Calculated properties

According to r2SCAN meta-GGA, Y2TiPt3Ga4 in P-4m2 has a real dielectric function ε1(633 nm) of -4.8 and an optical dielectric constant (imaginary part, 633 nm) of 17.